First-principles data

BaCF(010) slab in C2/m, #12, 10.8-Å-thick slab by HISS -> EA 0.7 eV
SnTeS4 in Pmn2_1, #31, two-dimensional crystal, number of layers: 2 by HISS -> calculated E_g 1.5 eV
dirubidium manganese tetrachloride (Rb2MnCl4) in I4/mmm, #139, O on the Cl site (next to 1 Mn), on 1 of 16 sublattice sites by GGA-PBEsol -> ΔE_sub 0.9 eV
B11 AuTi, Pt on the Ti site, on 1 of 16 sublattice sites by PBEsol+DMFT -> largest long-lived d-shell local moment in the paramagnetic state 0.179 μ_B, maximum equal-time d-shell moment 1.668 μ_B